HSE run on 4H-SiC (P63mc), Mo on Si's site, 4H polytype, charge 0, spin 1, on the quasi-cubic site of Si, about C3v symmetry finished: combined contribution of all carbon atoms to the net spin magnetisation = 0.19 electrons, combined contribution of all molybdenum atoms to the net spin magnetisation = 1.57 electrons, combined contribution of all silicon atoms to the net spin magnetisation = 0.24 electrons